Ti3GeO8 (space group P4122); r2SCAN; calculated Eg (direct): 2.91 eV
barium strontium titanium oxide (Ba₂SrTi₂O₇) (space group I4/mmm); HSE06; calculated Eg (direct): 3.60 eV; calculated band-gap energy (incl. SOC): 3.45 eV